DFT results

## orthorhombic NiSi (Pnma, orthorhombic), freestanding 1.84 nm (010) film, 11 atomic layers, with 3.5 F atoms/nm² adsorbed in an ordered layer on the top face, 300 K, current along [100]
r²SCAN results
remark: not checked against measurements
ballistic conductance per width (Fermi level shifted by -0.2 eV): 11.6 G₀/nm
ballistic conductance per width (Fermi level shifted by -0.1 eV): 11.8 G₀/nm
ballistic conductance per width (Fermi level shifted by +0.1 eV): 13.2 G₀/nm
ballistic conductance per width (Fermi level shifted by +0.2 eV): 12.9 G₀/nm